Formula	Symmetry	Case	Method	Remark	Result
molybdenum monocarbide	P-6m2	Ge diffusion via vacancies, on Mo's site, paired with a vacancy of Mo	optB86b-vdW on r²SCAN geometries	not checked against measurements	solute–vacancy binding energy (positive = attractive) 0.61 eV
C-type (bixbyite) In2O3(111) without adsorbates	-	N atom (bonded to 2 C, and to In of the surface) of intact adsorbed pyridine, coverage 0.56 per nm²	r²SCAN on r²SCAN+rVV10 geometries	-	ground-state q_Bader(N) -1.35 e; final-state partial charge on N from Bader analysis, including the charge of the core hole -1.21 e; change in adsorbate Bader electron population from the ground state to the core-hole state (overestimates electron transfer) 0.28
V_Si(H)_2 complex in the near-interface region of Si3N4 on Si(001)	-	1.2 Å into the Si from interface 1	r²SCAN	one site in one model; one charge is only metastable; includes a wider rearrangement of the stack; the same calculation in HSE06 missed its lab check	ε(+2/+1) − E_VBM, Si -0.85 eV; ε(+2/0) − E_VBM, Si -1.02 eV; ε(+1/0) − E_VBM, Si -1.20 eV; ε(0/-1) − E_VBM, Si 1.75 eV; ε(0/-2) − E_VBM, Si 1.49 eV
wurtzite aluminum nitride	P63mc	Mo dopant on an Al site (MoAl), net spin 3 μB at charge 0 and 4 μB at charge -1, in a metastable form at charge 0	HISS	this method missed its lab check	(0/1-) defect level above the top of the valence band 4.75 eV; (0/1-) defect level below the bottom of the conduction band 1.87 eV
Ti	P63/mmc	free-standing 1.27 nm thick (10-10) film, 10 atomic layers, both faces Ti-terminated and cut 0.85 Å above the next layer	RPBE on rescaled r²SCAN geometries	functionals differ widely on its moments	N(E_F) 1.23 states/(eV atom)
Si DB (back bonds: 2 Ge, 1 Si) near the HfO2/SiO2/Si0.75Ge0.25(001) interface (Si0.75Ge0.25 pseudomorphic to Si)	-	0.6 Å into the Si0.75Ge0.25 from interface 4, the lower (001) face of Si0.75Ge0.25 against SiO2, total charge 0, reaction: Si-H + H2O → Si-OH + H2	r²SCAN+rVV10	one path at one site in one model; not checked against measurements	reactant-state energy measured from the neutral passivated site and a gas-phase H2O molecule at infinite separation 0.02 eV; transition-state energy relative to the isolated neutral passivated site and gas-phase H2O 1.56 eV; product-state energy referenced to the isolated neutral passivated defect and gaseous H2O -0.15 eV
CHC adsorbed on Rh(100)	-	1.16 nm² cell	r²SCAN+rVV10//rev-vdW-DF2	a forced packing, past saturation	E_form per adsorbate (mean, 10.3 nm⁻², reference states CH4(g), H2(g)) 3.22 eV; E_form per adsorbate (mean, 11.2 nm⁻², reference states CH4(g), H2(g)) 3.50 eV
TiSi2	Fddd	randomly placed Hf atoms on Ti sites, 6.2 per 100 lattice sites, or 19% of the Ti sites	r²SCAN on PBEsol geometries	-	N(E_F) 0.34 states/(eV atom)
amorphous In-Zn oxide (In:Zn = 1:1)	-	In atom (neighbours O at 2.07, 2.07, 2.22 and 2.33 Å; H at 1.89 Å; nearest metal Zn at 3.08 Å; 1.89 Å from the defect) at an O vacancy holding two H (charge 0; as two H on metals; the missing O was bonded to 2 In and 2 Zn; nearest metals Zn at 2.0 Å, In at 2.1 Å, Zn at 2.5 Å, In at 2.7 Å and In at 3.4 Å)	r²SCAN	such values missed their lab check, which had only other elements; a learned potential made the glass; the structure isn't a minimum in HSE06	QCC C_Q for In-115 -285 MHz; quadrupole asymmetry parameter η 0.71
gas-phase dissociative electron attachment e⁻ + IrMe(CO)3 → Ir(CO)3⁻ + CH3	-	-	CCSD(T)//ωB97X-D3(BJ)	not checked against measurements	thermodynamic threshold (T = 0 K) 0.26 eV
oxygen interstitial close to the amorphous Al2O3/amorphous InGa3Zn2O8 interface	-	0.2 Å into the amorphous Al2O3 from interface 1, bonded to 1 Ga + 1 O at charge +1, bonded to 2 Ga + 1 Zn at charge -2	HSE	one site in one model; a metastable level; its depth differs with its charge; this method missed its lab check	(-1/-2) charge transition level above the VBM of amorphous Al2O3 1.59 eV; separation between the amorphous Al2O3 conduction-band edge and the -1/-2 trap level, E_C − E_t 3.85 eV
bare monoclinic HfO2(-111)	-	C atom (bonded to 2 H and 2 C; one of 2 alike) of intact adsorbed BuSH, coverage 0.76 per nm²	HSE06 ΔSCF on r²SCAN+rVV10 geometries	its lab check passed, but had no case like this	C 1s binding energy (referenced to the vacuum level of the adsorbate-free surface, calibrated to one measured line) 289.97 eV
gas-phase protolysis Sc(N(CH3)2)3 + N2H4 → Sc(N(CH3)2)2(NH2NH) + HN(CH3)2	-	-	ωB97X-D3(BJ)	-	bond length r(Sc–N) (reactant 1, reacting bond) 2.00 angstrom; Mayer's bond order for the reacting scandium-nitrogen bond in the first-listed reactant 0.88; net charge on the Sc atom in reactant 1 by Hirshfeld partitioning 0.68 e; r(H-N) for the reacting bond of reactant 2 1.02 angstrom; MBO(H–N) for the reacting bond in the second reactant 0.99
zinc-blende indium phosphide	F-43m	N–vacancy complex (NP–VP), charge 0, spin 1/2, about C1 symmetry, nucleus: P with 4 In at 2.54 to 2.64 Å, 2.64 Å from the atom with the most spin, mean of 2 alike	r²SCAN on HSE06 geometries	this charge is never the stable one	Voronoi spin population of the atom 0.069 electrons
alpha-alumina	-	La–O complex (La(Al)–O(i)), charge +2, spin 1, about C1 symmetry, nucleus: O with 1 O at 1.32 Å, 1 Al at 1.79 Å and 1 La at 2.52 Å, part of the defect, 3.96 Å from the atom with the most spin	HSE	-	oxygen-17 hyperfine interaction tensor eigenvalue closest to zero 25.2 MHz; intermediate-magnitude principal value of the ¹⁷O hyperfine tensor 25.4 MHz; oxygen-17 hyperfine interaction tensor eigenvalue farthest from zero -114 MHz; A_iso^core(¹⁷O) 38.6 MHz
single Cd atom on free-standing monolayer 1H-WSe2 with one Se of the top layer substituted by O	-	-	r²SCAN+rVV10	not checked against measurements	top-to-bottom penetration barrier (E_b) from the as-landed adsorbed state 5.71 eV; penetration barrier from below, relative to the landing site 5.48 eV
amorphous Ga-Zn oxide (Ga:Zn = 1:5)	-	Zn atom (bonded to 4 O; 2.77 Å from the defect) at interstitial H (charge -1; as a hydroxyl; nearest metals Zn at 2.3 Å, Zn at 2.5 Å, Zn at 2.8 Å, Zn at 3.0 Å and Zn at 3.4 Å)	LAK on r²SCAN geometries	such values missed their lab check; a learned potential made the glass; metals trap two of the electrons, and in HSE06 such forms are almost never as stable as charge +1; includes a lasting rearrangement of the glass	electric quadrupole interaction constant C_Q(⁶⁷Zn) 25.1 MHz
surface-hydroxylated m-ZrO2(-111) (4.5 OH_br/nm²)	-	N atom (in C16H41HfN4; bonded to 2 C and Hf; N-C 1.46 to 1.47 Å, N-Hf 2.03 Å) of reacted Hf(NEt2)4 (turned into C16H41HfN4 (with H from the slab, on O)), coverage 0.56 per nm²	HSE06 ΔSCF on r²SCAN+rVV10 geometries	not checked against measurements; other products may be lower	N 1s binding energy shift with respect to N bonded to 2 C and Hf in gas-phase tetrakis(diethylamido)hafnium -0.31 eV
rock salt GaN with Li on 2.08% of the cation sites and Si on 4.17% of the cation sites	-	stress-free, one quasi-random Ga45Si2LiN48 cell	HSE06 on r²SCAN+rVV10 geometries	the same calculation in r2SCAN+rVV10 missed its lab check	energy difference from the wurtzite phase, E − E_wurtzite 909.6 meV per formula unit
Ru2Al3	I4/mmm	Ar hopping between interstitial positions, at the highest saddle for diffusion in three dimensions, Ar next to 4 Al and 2 Ru	r²SCAN	-	Bader charge on Ar -0.66 e; Ar Bader volume 14.0 Å3
HfZrO4	Pc	C on O's site next to Sr on Hf's site, polar orthorhombic phase, Hf and Zr in alternate (001) planes, charge -1, spin 1/2, on the O site with 2 Hf and 1 Zr at a mean 2.11 Å, about C1 symmetry, nucleus: Zr with 7 O at 2.05 to 2.30 Å, 3.55 Å from the atom with the most spin	HSE	the isotropic part is numerically unsure by about 3 MHz; the isotropic part lacks core polarization	a_iso(⁹¹Zr) -5.49 MHz
zinc-blende ZnTe	-	C dopant on a Te site (CTe), charge -2, no free-carrier scattering	r²SCAN + T-matrix and Boltzmann transport	this method missed its lab check on dopants that give free carriers; the defect's scattering is probably a little low	k_L (300 K, defect conc. 1e17 cm⁻³) 18.1 W m⁻¹ K⁻¹; phonon heat conductivity for 1 × 10¹⁸ defects per cubic centimetre at 300 K 17.9 W m⁻¹ K⁻¹; phononic thermal conductivity at 300 K with 1 × 10¹⁹ defects per cubic centimetre 16.9 W m⁻¹ K⁻¹; k_ph (300 K, defect conc. 1e20 cm⁻³) 11.9 W m⁻¹ K⁻¹; lattice thermal conductivity κ_L (300 K, 1e21 defects/cm³) 4.67 W m⁻¹ K⁻¹
cubic gallium arsenide	-	B–H complex (B(Ga)–H(i)), charge 0, spin 1/2, about C3v symmetry, nucleus: Ga with 4 As at 2.45 Å, 6.59 Å from the atom with the most spin, mean of 3 alike	PBEsol on HSE06 geometries	the isotropic part lacks core polarization	gallium-69 contact hyperfine constant 29.7 MHz; b(⁶⁹Ga) (axial hf term, A∥ = a + 2b) 1.24 MHz
β polymorph of Si3N4 with 6.0 OH and 6.0 NH per nm² on its (0001) facet	-	one impact of a neutral 50 eV Ar atom, incident along the normal, aimed at a point 0.1 Å from the highest Si atom, on a line that passes 0.96 Å from O 1.2 Å above the top and 1.84 Å from H 1.1 Å above the top, slab at 0 K, at the moment of the greatest force on the projectile	PBEsol on r²SCAN geometries	not checked against measurements; one trajectory, not a mean	E_pot relative to the resting slab plus the isolated projectile 20.56 eV